DFT results

- Ba4Cs2CuGe5Si24Zn4 (101) [I-4, tetragonal]: r²SCAN surface energy per unit area 0.84 J/m²
- orthorhombic Br3CsPb: DD-RSH-CAM with spin-orbit coupling computed DD-RSH-CAM minimum direct gap minus fundamental gap 0.00 eV
- Ni3Te (nickel telluride) [Cmcm, orthorhombic]: r²SCAN volume 13.6 A^3/atom
- Fe22GaB6 (iron gallium boride) [Fm-3m, cubic], (100)-oriented surface: r²SCAN vacuum work function 4.35 eV